crystal & symmetry & system & method & remark & substitution energy [eV] \\
\hline
hexagonal AlTa$_3$B$_8$ & P6/mmm & Ti$_{Ta}$ center (site 1 of 2), 1 out of 12 & PET-OMat-S (machine-learned potential) & - & -1.59 \\
chalcopyrite CuBSe$_2$ & I$\bar{4}$2d & Ga$_{B}$ center, 1 out of 8 & r2SCAN+D3(BJ) & - & -1.08 \\
tetragonal BiAu$_7$Ba$_2$ & P$\bar{4}$m2 & Cd$_{Bi}$ center, 1 out of 4 & SevenNet-0 (machine-learned potential) & - & -0.22 \\
VSb2Se4 & P-1 & W substituting for V (site 1 of 2), 1 in 4 & r2SCAN+rVV10 & doubtful: it includes the strain energy of another functional's geometry & 3.47 \\